First-principles data

PBEsol on HSE06 geometries predicts that interstitial N in α-Al2O3 [R-3c] (charge +1, spin 1, about C1 symmetry, nucleus: Al with 6 O at 1.79 to 1.99 Å, 2.4 Å from the atom with the most spin) (remark: a lower, rearranged state exists; the ground state is unsure; the isotropic part lacks core polarization) has an isotropic hyperfine parameter a for ²⁷Al of 15.2 MHz and a ²⁷Al anisotropic hyperfine constant b (A∥ = a + 2b) of 2.22 MHz.